Calculated properties

Mo₃S₄Te₄V [Pm] / r²SCAN+D3(BJ) / near-Fermi-level density of states (DOS, window half-width ≈ 0.4 eV) 0.353 states/eV per atom / energy of mixing ΔE_mix (reference states: VMo₃Te₈ and VMo₃S₈, both in space group Pm) -17.42 meV atom⁻¹
Ag₃Al [Pm3̄m] / GGA-PBEsol / near-Fermi-level density of states (DOS, window half-width ≈ 0.4 eV) 0.304 states/eV per atom
Mg3Au [P63/mmc], Cd substituting for Mg (11-fold site), under -0.8% of biaxial strain in the (0001) plane, 1 in 24 / PW91 / near-Fermi-level density of states (DOS, window half-width ≈ 0.4 eV) 0.290 states/eV per atom
Rh₅Ti₃ [Pbam], Pd replacing Rh (next to 6 Rh and 6 Ti), 10% Pd substitution / GGA-PBE (remark: doubtful: the average over energy may be far from the value at the Fermi level itself, and can even change the other way) / near-Fermi-level density of states (DOS, window half-width ≈ 0.4 eV) 0.537 states/eV per atom
AuMn [Pm3̄m], Cr replacing Mn, 1 out of 16 / GGA-PBEsol (remark: not the ground state; doubtful) / near-Fermi-level density of states (DOS, window half-width ≈ 0.4 eV) 0.760 states/eV per atom / total spin magnetic moment of the cell 61.5 μ_B
NiTi₂ [Fm3̄m], Ag replacing Ni, 1 out of 8 / SCAN / near-Fermi-level density of states (DOS, window half-width ≈ 0.4 eV) 1.211 states/eV per atom / electron spin polarization in an energy window around EF 23.95 % / total spin magnetic moment of the cell 10.68 μ_B / maximum site-projected spin moment 0.646 μ_B
C49 zirconium disilicide, Zn replacing Si (next to 4 Si and 4 Zr), +1.2% (001) epitaxial strain, dopant fraction 1/20 / DFT-LDA / near-Fermi-level density of states (DOS, window half-width ≈ 0.4 eV) 0.229 states/eV per atom
Si₄TiV [P2/c], neutral vanadium vacancy, 24 atoms/cell / DFT-LDA / near-Fermi-level density of states (DOS, window half-width ≈ 0.4 eV) 0.387 states/eV per atom
BaMo6S8 [R-3], Bi substituting for Mo, 8.33% Bi / DFT-LDA / near-Fermi-level density of states (DOS, window half-width ≈ 0.4 eV) 0.383 states/eV per atom
EuB₆ (europium hexaboride) [Pm3̄m] / revTPSS / near-Fermi-level density of states (DOS, window half-width ≈ 0.4 eV) 0.953 states/eV per atom / electron spin polarization in an energy window around EF 94.97 % / maximum site-projected spin moment 6.349 μ_B
B2 MnNi / GGA-PBEsol / near-Fermi-level density of states (DOS, window half-width ≈ 0.4 eV) 0.788 states/eV per atom / electron spin polarization in an energy window around EF -40.09 % / maximum site-projected spin moment 3.427 μ_B / intraband plasma frequency ωp (isotropic average) 5.590 eV / ρ0λ averaged over transport directions 7.645 10⁻¹⁶ Ω m²
pyrite copper disulfide / DFT-LDA / near-Fermi-level density of states (DOS, window half-width ≈ 0.4 eV) 0.490 states/eV per atom
ordered Ta₀.₅Nb₀.₅Co₃ [P4/mmm] / DFT-LDA (remark: doubtful: the average over energy may be far from the value at the Fermi level itself, and can even change the other way) / near-Fermi-level density of states (DOS, window half-width ≈ 0.4 eV) 1.153 states/eV per atom
TaC [I4/mmm], neutral O interstitial, under -1.6% of biaxial strain in the (001) plane, 32-atom cell / GGA-PBE / near-Fermi-level density of states (DOS, window half-width ≈ 0.4 eV) 0.295 states/eV per atom
C₂LiMo [R3̄m] / DFT-LDA / near-Fermi-level density of states (DOS, window half-width ≈ 0.4 eV) 0.354 states/eV per atom
mitrofanovite Pt₃Te₄, Br replacing Te (site 2 of 2), 1 out of 16 / PBE+D3(BJ) / near-Fermi-level density of states (DOS, window half-width ≈ 0.4 eV) 0.373 states/eV per atom